Simulation summary

| Formula | Symmetry | Case | Theory | Remark | Result |
|---|---|---|---|---|---|
| Fe1 Hf1 Mg1 Sc1 | P4mm | (110) facet, 8.6 Å thin film | WC | doubtful: it includes the strain energy of another functional's geometry | surface formation energy 1.5 J m⁻² |
| BaPt4In6 | I-42m | (001) surface, 14.9 Å film | mBEEF | - | DOS within ~0.2 eV of EF 0.487 states/eV per atom |
| GaAl3As4 | Cm | Ge substituting for Ga (site 1 of 2), 1 in 4 | MGGAC | doubtful: the moment doesn't fit the electron count, so bands are partly filled on this k-mesh | net spin magnetisation per cell 0.815 μ_B; largest on-site spin moment 0.119 μ_B |
| Ge1 Th2 | I4/mcm | (101) facet, 11.6 Å thin film | HSE06 | - | DOS within ~0.2 eV of EF 0.745 states/eV per atom |